Calculated properties

Compound; Symmetry; Method; Resistivity at 300 K [μΩ cm]
Ga2Rh3Ca; P6/mmm; DFT-r2SCAN; 19